Calculated properties

amorphous indium gallium zinc oxide with an atomic ratio of In:Ga:Zn = 5:1:3, Zn atom (bonded to 4 O at 1.91 to 2.20 Å), defect-free, quenched sample 1
functional: HSE06 on r2SCAN geometries
remark: such values missed their lab check; a learned potential made the glass
nuclear quadrupole coupling constant C_Q of ⁶⁷Zn: 33.4 MHz

4H-SiC (space group P6_3mc, hexagonal), silicon-site gallium adjacent to a carbon vacancy, on the hexagonal site of Si and the quasi-cubic site of C, net spin 0 μB at charge +1 and 1 μB at charge 0
functional: DD-r2SCAN
remark: such values missed their lab check
reorganization energy in charge state +1, from the optimized geometry of charge state 0: 0.52 eV
Huang–Rhys factor for lattice relaxation after the charge-state change 0 → +1, evaluated in charge state +1: 11
effective phonon energy at charge +1, +1/0 configuration coordinate: 43 meV
reorganization energy in charge state 0, from the optimized geometry of charge state +1: 0.48 eV
Huang–Rhys factor for lattice relaxation after the charge-state change +1 → 0, evaluated in charge state 0: 10
effective phonon energy at charge 0, +1/0 configuration coordinate: 41 meV

isolated slab with 3 metal-atom layers built from bulk P21/c HfO2 in the (-111) orientation, bare
functional: r2SCAN+rVV10
remark: not checked against measurements
⟨d_bond⟩ in cation layer 1 from the surface (both faces averaged): 2.106 Å
⟨d_bond⟩ in cation layer 2 from the surface (both faces averaged): 2.125 Å

the reaction CCHCHCO* → CCHCHC* + O* on Rh(211)
functional: optB88-vdW//rev-vdW-DF2
remark: the same calculation in rev-vdW-DF2 missed its lab check
forward activation barrier from the adsorbed reactant: 1.05 eV

low-density SiO2 glass, one Ar atom, at one cell's bottleneck, in a ring of 8 Si and 8 O atoms, centred 2.36 Å from the nearest atom of the undisturbed glass, closest contact Ar to O 2.73 Å
functional: r2SCAN+rVV10
remark: not checked against measurements; the glass is a bond-switching model
activation energy of permeability (peak of the lowest-barrier path across the glass, gas-phase reference): 0.65 eV
ETS − E_min for diffusion (TS: highest point of the easiest path through the glass, min: lowest-energy site): 0.86 eV
ZPE correction to the activation energy of permeation: 0.02 eV

(2×1) Si(100) with H on every dimer atom, one each, etch step (*Si)2(*SiH)SiH + HF(g) + HF(g) → (*Si)2(*SiH)SiF + HF(g) + H2(g) (HF replacing H, with a second HF as the proton's relay), 1.18 nm² cell
functional: transition-state theory on ωB97M-V//r2SCAN+rVV10
remark: r2SCAN+rVV10 missed its lab check on barriers
log10 of the rate coefficient in s⁻¹ for crossing the activation barrier from the adsorbed state, 25 °C: -10.7
log10 of the rate coefficient in s⁻¹ for crossing the activation barrier from the adsorbed state, 250 °C: -1.2
log10 of the rate coefficient in s⁻¹ for crossing the activation barrier from the adsorbed state, 600 °C: 3.8

SiH-covered Ni/Si-terminated NiSi(010) (b < a < c setting), 1.16 nm² cell
functional: r2SCAN+rVV10//rev-vdW-DF2
remark: not checked against measurements; lies above a mixture of thinner and denser layers in rev-vdW-DF2
average formation energy per adsorbate at a coverage of 3.5 nm⁻², relative to gas-phase SiH4 and H2: -1.05 eV
average formation energy per adsorbate at a coverage of 8.7 nm⁻², relative to gas-phase SiH4 and H2: -0.78 eV
average formation energy per adsorbate at a coverage of 10.4 nm⁻², relative to gas-phase SiH4 and H2: -0.65 eV

aqueous-phase scission of the vanadium–oxygen bond in VO(OH)2-OVO(OH)2 (a molecular model for V2O5) by HF, 3 further explicit waters, etchant at 1 mol/L, a path on which the metal first binds the new group
functional: ωB97M-V/SMD//B3LYP-D4
remark: this method missed its lab check; the change with temperature is unreliable; the metal has fewer neighbors than in many solids, so may react far more easily than its film; the metal may hold too few waters; ωB97M-V's barriers on metals are below measured ones; forms with a further bridge, which can be much lower, were left out
overall free-energy barrier ΔG‡ (80 °C, largest climb from the reactants or any earlier minimum): 68.0 kJ mol⁻¹
log10 k (Eyring, per bond, k in s⁻¹, 80 °C, 1 M etchant): 2.8

rutile SnO2 (space group P4_2/mnm, tetragonal), oxygen-site carbon, in its lowest form at each charge
functional: hybrid DFT (HSE06)
remark: not checked against measurements
Ω_rel for q = +2 with EF at the valence-band maximum: 6.1 Å^3
relaxation volume at charge +2, Fermi level at the bottom of the conduction band: 23.7 Å^3
strain derivative of the defect formation energy, dE_f/dε, for biaxial tension in the (001) plane, q = +2, EF at the VBM: 19 meV/%
lowest slope of formation energy vs. tensile strain among defect orientations, uniaxial stress along [100], charge +2, Fermi level at the valence band maximum: -30 meV/%
maximum strain derivative of the defect formation energy over orientations, uniaxial tension along [100], charge state +2, Fermi level at the VBM: 38 meV/%

diamond (C), carbon self-interstitial, charge +1, spin 1/2, about D2 symmetry, nucleus: C with 4 C at 1.52 to 1.55 Å, 2.45 Å from the atom with the most spin, mean of 4 alike
functional: r2SCAN on HSE06 geometries
N↑ − N↓ in the atom's Voronoi cell: 0.001 electrons

h-BN-like Ga0.75Sc0.25N with 4.17% Lu substitution on the cation sublattice, layers constrained to be planar, stress-free, one quasi-random Ga34Sc12Lu2N48 cell
functional: HSE06 on r2SCAN+rVV10 geometries
remark: not checked against measurements
total energy relative to the wurtzite structure: 249.0 meV per formula unit

Sc-substituted wurtzite AlN (27.1% cation-site substitution), (0001) film at +1% biaxial strain, one quasi-random Al35Sc13N48 cell
functional: r2SCAN+rVV10
mean in-plane Born effective charge of Al (plane normal to c): 2.62 e
mean Born dynamical charge of Al along [0001] or [001] (c axis): 2.76 e
mean in-plane Born effective charge of Sc (plane normal to c): 2.97 e
mean Born dynamical charge of Sc along [0001] or [001] (c axis): 3.26 e
mean in-plane Born effective charge of N (plane normal to c): -2.72 e
mean Born dynamical charge of N along [0001] or [001] (c axis): -2.90 e

HF/Mo5Si3(110) (Si-terminated)
functional: r2SCAN+rVV10//rev-vdW-DF2
remark: the same calculation in rev-vdW-DF2 missed its lab check on binding energies
ΔG_ads (harmonic approximation, 200 °C, 10 Pa): 0.70 eV
ΔG_ads (harmonic approximation, 300 °C, 10 Pa): 0.88 eV
ΔG_ads (harmonic approximation, 400 °C, 10 Pa): 1.07 eV

SrTiO3 (amorphous), reaction Sr-O + H2O → Sr-OH + H-O of one molecule with one Sr-O bond, at one 2.59 Å bond picked as typical, with the attacked Sr bonded to 7 O, and the leaving O to 1 Ti and 3 Sr at angles of 106°, 110° and 118° to the bond, before the molecule comes
functional: r2SCAN+rVV10
remark: a learned potential made the glass
Bader atomic charge Q of the attacked strontium centre: 1.63 e
q_Bader(leaving O): -1.27 e

amorphous InGaZnO4 of low density (5.24 g/cm³), Zn atom (bonded to 4 O; 3.31 Å from the defect) at interstitial H (charge -1; as a hydroxyl; nearest metals Zn at 2.3 Å, Zn at 2.6 Å, In at 2.9 Å, In at 3.0 Å and In at 3.3 Å)
functional: LAK on r2SCAN geometries
remark: such values missed their lab check; a learned potential made the glass; metals trap two of the electrons, and in HSE06 such forms are almost never as stable as charge +1
nuclear quadrupole coupling constant C_Q of ⁶⁷Zn: -10.2 MHz

the antiphase boundary on (1 0 0) with displacement vector 1/3[0 0 1] in C11b WSi2
functional: r2SCAN + Landauer transport
remark: this method missed its lab check on pure metals' clean boundaries; sensitive to the cell, as the crystal has few channels
area-specific resistance: 8.26 fΩ m²
mean electron reflection probability: 51.7 %
Landauer G/A: 0.06260 ×10¹⁵ S/m²

interstitial boron at the (101)/[010] symmetric tilt boundary in θ-phase CuAl2, one solute atom per 0.92 nm²
functional: DFT (r2SCAN)
remark: not checked against measurements; a lower structure of the clean boundary exists
effect of solute on work of separation, per solute atom, Rice-Wang (positive = cohesion-enhancing, negative = embrittling), without solute rearrangement to other surface sites: 0.06 eV
areal change in separation energy caused by the solute, with no solute rearrangement to other sites on the fracture surface: 0.01 J m⁻²
free-surface segregation energy of an interstitial solute in bulk CuAl2, solute at its post-cleavage position without relocation (negative if favourable): -0.33 eV

an extra In atom in amorphous Ta2O5, charge +1, Fermi level at mid-gap, mean over cells' lowest sites
functional: DD-PBE0 on r2SCAN geometries
remark: not checked against measurements; a learned potential made the glass
solution energy relative to an isolated In atom: -2.71 eV

RuAl(110) (clean surface), O atom (bonded to C and Si, and to Ru of the surface) of intact adsorbed SiMe3(OMe), coverage 1.00 per nm²
functional: r2SCAN+rVV10
remark: at best metastable, as a reacted form is lower
d_O-C: 1.43 Å
d_O-Si: 1.70 Å
O–Ru bond length to the surface: 2.34 Å
height above the topmost non-hydrogen atom of the adsorbate-free surface: 2.4 Å

clean (0001) facet of Ru, reaction Hf(NMe2)4 → Hf(NMe2)3* + NMe2* (Hf(NMe2)4 = tetrakis(dimethylamido)hafnium) at a full inhibitor layer of aniline (bound by aniline → C6H6N* + ½ H2; 1.9 per nm²), 1.57 nm² cell
functional: r2SCAN+rVV10
remark: not checked against measurements; from a constrained structure, not a true saddle
energy of the transition state with respect to the separated reactants: 0.29 eV
activation barrier relative to the adsorbed state: 1.43 eV
shift of the transition-state energy by the inhibitor, inhibited less uninhibited surface, each at its best site: 3.48 eV

H⁻ formation from gaseous GaHI2 by electron-induced ion-pair dissociation, leaving GaI2⁺
functional: r2SCAN-D4//ωB97X-D3(BJ)
remark: not checked against measurements
thermochemical threshold Eth(0 K): 9.75 eV

clean (110) facet of Mo, diethylzinc adsorbed on a full inhibitor layer of (dimethylamino)trimethylsilane (bound by SiMe3(NMe2) → SiC5H14N* + ½ H2; 2.0 per nm²), 1.54 nm² cell
functional: transition-state theory on rev-vdW-DF2//r2SCAN+rVV10
remark: not checked against measurements; the adsorbed precursor has a lower state, perhaps behind a barrier; the inhibitors move aside, over an unknown barrier; with estimated vibrations
Arrhenius E_des for intact molecular desorption at 250 °C: 0.80 eV
log10(k_des/s⁻¹) for molecular desorption at 150 °C: 7.4
log10(k_des/s⁻¹) for molecular desorption at 250 °C: 9.2
log10(k_des/s⁻¹) for molecular desorption at 350 °C: 10.5

BN (space group F-43m, cubic), titanium at an interstitial site, with the pure elements as reservoirs
functional: hybrid DFT (HSE06)
remark: a lower state may be missing; a hybrid suits this metal reservoir poorly; not checked against measurements
defect formation enthalpy with the Fermi energy at midgap: 15.20 eV
most stable charge state with the Fermi level at midgap: 2 e
formation energy E_f of the defect with charge +4 for a Fermi level at the top of the valence band: 7.33 eV
formation energy E_f of the defect with charge +3 for a Fermi level at the top of the valence band: 7.95 eV
formation energy E_f of the defect with charge +2 for a Fermi level at the top of the valence band: 9.41 eV
formation energy E_f of the defect with charge +1 for a Fermi level at the top of the valence band: 12.37 eV

beta-Si3N4, silicon-site rhenium
functional: DFT (r2SCAN)
shortest Re–N separation, defect charge +2: 1.85 Å
off-center distance of the Re dopant, charge state +2: 0.14 Å
shortest Re–N separation, defect charge +1: 1.87 Å
off-center distance of the Re dopant, charge state +1: 0.23 Å
shortest Re–N separation, defect charge 0: 1.91 Å
off-center distance of the Re dopant, charge state 0: 0.34 Å